DFT results

## transition state of the gas-phase reaction Ru(dmpd)2 + Si(OH)(NH2)3 → Ru(OSi(NH2)3)(dmpd) + Hdmpd, singlet path; second reactant: a molecular model of a silanol on nitride; surface modeled: silicon nitride; Hdmpd: 2,4-dimethyl-1,3-pentadiene, dmpd: 2,4-dimethylpentadienyl
ωB97X-D3(BJ) results
forming H–C bond length: 1.35 Å
Mayer bond order between the bond-forming H and C atoms: 0.60

## product complex (PC) for Pt(CH₂CHCH₂)₂ + CH₃SH → Pt(CH₂CHCH₂)(CH₃S) + CH₃CHCH₂ (protolysis, gas phase), singlet spin state
ωB97X-D3(BJ) results
d(H–C) for the bond formed by the reaction: 1.10 Å
H–C Mayer BO (bond made in the reaction): 0.95

## reactant complex of the gas-phase protolysis ScCp3 + CH3OH → Sc(CH3O)Cp2 + CpH, singlet spin state
ωB97X-D3(BJ) results
d(H–C) for the bond formed by the reaction: 1.96 Å
H–C Mayer BO (bond made in the reaction): 0.15

## gas-phase protolysis of Si(CH₃)₂(N(CH₃)₂)(OH) with H₂O to Si(CH₃)(N(CH₃)₂)(OH)₂ + CH₄
ωB97X-D3(BJ) results
distance between the newly bonded H and C atoms in the second product: 1.10 Å
Mayer bond order of the new H-C bond in the second product: 1.00

## product complex of the gas-phase protolysis Co(EtCp)2 + HCl → Co(EtCp)Cl + EtCpH, doublet; EtCpH: 1-ethylcyclopentadiene
ωB97X-D3(BJ) results
d(H–C) for the bond formed by the reaction: 1.10 Å
H–C Mayer BO (bond made in the reaction): 0.90

## the transition state of the gas-phase protolysis Ru(CH3)Cp(CO)2 + HCl → Ru(CH3)Cl(CO)2 + CpH, singlet path
ωB97X-V results
forming H–C bond length: 1.86 Å
Mayer bond order between the bond-forming H and C atoms: 0.12

## the product complex of the gas-phase protolysis InCp + HI → InI + CpH, singlet
ωB97X-D3(BJ) results
d(H–C) for the bond formed by the reaction: 1.10 Å
H–C Mayer BO (bond made in the reaction): 0.92

## product complex of the gas-phase protolysis Rh(cod)Cp + PH3 → Rh(PH2)(cod) + CpH, singlet; cod: 1,5-cyclooctadiene
ωB97X-D3(BJ) results
d(H–C) for the bond formed by the reaction: 1.10 Å
H–C Mayer BO (bond made in the reaction): 0.95

## the reactant complex of the gas-phase protolysis Pt(CH3)Cp(OH)2 + H2O → PtCp(OH)3 + CH4, singlet
ωB97X-D3(BJ) results
d(H–C) for the bond formed by the reaction: 4.09 Å
H–C Mayer BO (bond made in the reaction): 0.00

## reactant complex of the gas-phase protolysis Cu(P(CH3)3)Cp + HCOOH → Cu(P(CH3)3)(HCOO) + CpH, singlet spin state
ωB97X-D3(BJ) results
d(H–C) for the bond formed by the reaction: 2.53 Å
H–C Mayer BO (bond made in the reaction): 0.05

## transition state of the gas-phase protolysis MoHCp(CO)3 + HCOOH → MoH(HCOO)(CO)3 + CpH, along the singlet reaction coordinate
ωB97X-D3(BJ) results
forming H–C bond length: 1.39 Å
Mayer bond order between the bond-forming H and C atoms: 0.46

## the transition state of the gas-phase protolysis B(CH3)2(OCH3) + CH3OH → B(CH3)(OCH3)2 + CH4, singlet path
ωB97X-D3(BJ) results
forming H–C bond length: 1.41 Å
Mayer bond order between the bond-forming H and C atoms: 0.41

## reactant complex of the gas-phase protolysis Si(CH3)3(N(CH3)2) + CH3C(O)OH → Si(CH3)2(N(CH3)2)(OC(CH3)(O)) + CH4, singlet spin state
ωB97X-D3(BJ) results
d(H–C) for the bond formed by the reaction: 3.04 Å
H–C Mayer BO (bond made in the reaction): 0.00

## the product complex of the gas-phase protolysis Ru(dmpd)2 + CH3OH → Ru(CH3O)(dmpd) + Hdmpd, singlet; Hdmpd: 2,4-dimethyl-1,3-pentadiene, dmpd: 2,4-dimethylpentadienyl
ωB97X-D3(BJ) results
d(H–C) for the bond formed by the reaction: 1.10 Å
H–C Mayer BO (bond made in the reaction): 0.93

## gas-phase reactant complex of AlH(CH₃)₂ + CH₃C(O)OH -> AlH(CH₃C(O)O)(CH₃) + CH₄ (protolysis), singlet spin state
ωB97X-D3(BJ) results
d(H–C) for the bond formed by the reaction: 1.95 Å
H–C Mayer BO (bond made in the reaction): 0.13

## the transition state of the gas-phase protolysis Ga(CH3)3 + HBr → Ga(CH3)2Br + CH4, singlet path
ωB97X-D3(BJ) results
forming H–C bond length: 1.62 Å
Mayer bond order between the bond-forming H and C atoms: 0.24